{"formula": "FeNi12Pd3", "sg": "No. 123", "xc": "DFT (r2SCAN)", "total magnetic moment per atom [μB per atom]": 0.8}
{"formula": "Cd6HgTe7", "sg": "No. 119", "xc": "DFT (r2SCAN)", "harmonic mean of the directional hole effective masses [m_0]": 0.179}
{"formula": "yttrium oxyiodide", "sg": "No. 129", "case": "same cell size and shape as PuOI", "xc": "HISS", "computed Eg [eV]": 4.8}
{"formula": "AgNiIn2", "sg": "P3m1", "case": "at 8 GPa", "xc": "DFT (r2SCAN)", "volume change [%]": -8.503}